First-principles data

Crystal	Symmetry	Method	Remark	Result
InBO3(10-14)/LiTa3O8(110) heterostructure	-	r²SCAN+rVV10 with HSE06 band edges	-	VBO (InBO3 relative to LiTa3O8) 1.02 eV; CBO (InBO3 relative to LiTa3O8) 0.874 eV
R-3m Bi4Se3(0001) on P42/mnm GeO2(100)	-	r²SCAN+rVV10	-	minimum interfacial distance 2.95 Å; interfacial dipole shift -1.29 eV
TiSe2(0001) on GeS(100)	-	r²SCAN+rVV10	this method failed a lab check: work of separation	work of separation 0.354 J m-2
TiO2(100) [P42/mnm]/Cs2HgO2(001) heterostructure	-	r²SCAN+rVV10 with HSE06 band edges	-	VBO (TiO2 relative to Cs2HgO2) -2.28 eV; CBO (TiO2 relative to Cs2HgO2) -2.31 eV
PtTe/phosphorene monolayer junction	-	r²SCAN+rVV10 with HSE06 band edges	this method failed a lab check: a barrier's change between two contacts, against spectra	barrier height ΦBn 0.874 eV; barrier height ΦBp 0.643 eV
YCuS2(100)/cubic ZnS(110) heterostructure	-	r²SCAN+rVV10 with HSE06 band edges	-	VBO (YCuS2 relative to ZnS) 0.491 eV; CBO (YCuS2 relative to ZnS) -0.262 eV
Ta3AlC2(0001) on cubic TaN(100)	-	r²SCAN+rVV10	-	work of separation 3.75 J m-2; minimum interfacial distance 2.23 Å; work function of Ta3AlC2 minus that of TaN 1.93 eV
ErSb/SiGe(001) Schottky junction	-	r²SCAN	-	interfacial energy σ 1.07 J m-2
Fm-3m Pd(100) on Pnma SrSnO3(010)	-	r²SCAN+rVV10	this method failed a lab check: work of separation	work of separation 1.93 J m-2
R-3m RbHoS2(11-20) on Fd-3m Si(100), fit 3	-	r²SCAN+rVV10	-	work of separation 1.00 J m-2; minimum interfacial distance 2.24 Å; interfacial dipole shift -2.33 eV
AlGaCu2S4	I-4	r²SCAN	-	modulus of rigidity (G) 39 GPa; Young modulus 101 GPa
BN on WTe2	-	HSE06 with r²SCAN's spin-orbit shift	-	theoretical energy gap of WTe2 1.14 eV; theoretical energy gap of BN 5.65 eV
CuAl(001) on RuAl(110), lattice match 4	-	r²SCAN+rVV10	-	work of separation 3.63 J m-2; minimum interfacial distance 2.38 Å; work function of CuAl minus that of RuAl -0.756 eV
NbSi2(10-10) on Rb2CaH4(001)	-	r²SCAN+rVV10	-	minimum interfacial distance 1.97 Å; interfacial dipole shift 2.16 eV
Ni2As	Cmc21	r²SCAN	-	bulk elastic modulus 168 GPa
RuAs2(101)/Cs2P3(111) heterostructure	-	r²SCAN+rVV10 with HSE06 band edges	-	VBO (RuAs2 relative to Cs2P3) 0.119 eV; CBO (RuAs2 relative to Cs2P3) -0.272 eV
C2/m NbSb2(10-1) on P63/mmc MoS2(0001)	-	r²SCAN+rVV10	-	minimum interfacial distance 3.26 Å; interfacial dipole shift -0.198 eV
LiBr(110)/InSe(0001) [P-6m2] heterostructure	-	r²SCAN+rVV10 with HSE06 band edges	-	VBO (LiBr relative to InSe) -1.57 eV; CBO (LiBr relative to InSe) 3.46 eV
Ti(0001) on SrCaGe(101), lattice match 2	-	r²SCAN+rVV10	this method failed a lab check: work of separation	work of separation 2.13 J m-2
ScZr2In	I4/mmm	r²SCAN	-	formation energy from the elements -0.30 eV per atom
Hf5Ge3	P63/mcm	r²SCAN	-	D_calc 12.15 g/cc; energy relative to the most stable decomposition products 8 meV atom⁻¹; cohesive energy Ec 6.17 eV per atom; density of states at the Fermi level 0.37 per eV per atom
F-43m BeSe(110) on Pnma MoO3(100)	-	r²SCAN+rVV10	-	work of separation 0.515 J m-2; minimum interfacial distance 1.61 Å; interfacial dipole shift -0.448 eV
Bi4Mg5Ca	P-3m1	HSE06	without spin-orbit coupling	theoretical VBM–CBM gap 0.52 eV
Pm-3m KMgF3(100) on R-3m Sr2NBr(0001), fit 2	-	r²SCAN+rVV10	-	work of separation 0.186 J m-2; minimum interfacial distance 2.75 Å; interfacial dipole shift 0.377 eV
Ta(110) deposited on rock salt-type KBr(001)	-	r²SCAN+rVV10	-	interfacial distance 3.09 Å
Ti(0001) on CsICl2(01-12)	-	r²SCAN+rVV10	this method failed a lab check: work of separation	work of separation 2.84 J m-2
Si2Ta2O9/4H-SiC insulator-semiconductor interface	-	dielectric-dependent PBE0	a learned potential made the glass	theoretical insulator band gap 6.76 eV
Na3PaF8(110)/Si(110) heterostructure	-	r²SCAN+rVV10 with HSE06 band edges	-	VBO (Na3PaF8 relative to Si) -4.94 eV; CBO (Na3PaF8 relative to Si) 0.251 eV
TaSb2(20-1) on Bi2O3(010)	-	r²SCAN+rVV10	this method failed a lab check: work of separation	work of separation 0.637 J m-2
In6WO12(0001)/AlAsO4(0001) heterostructure	-	r²SCAN+rVV10 with HSE06 band edges	-	VBO (In6WO12 relative to AlAsO4) 0.589 eV; CBO (In6WO12 relative to AlAsO4) -1.92 eV
Pd(100)/BeAl2O4(100) interface	-	r²SCAN+rVV10 with HSE06 band edges	this method failed a lab check: a barrier's change between two metals on one substrate	barrier height ΦBn 5.82 eV; barrier height ΦBp 2.59 eV
PtTe2 on Mo0.5W0.5Se2	-	r²SCAN+rVV10	-	interlayer adhesion energy 15.8 meV/Å²; interlayer distance 3.65 Å; dipole-induced potential step at the interface 0.0165 eV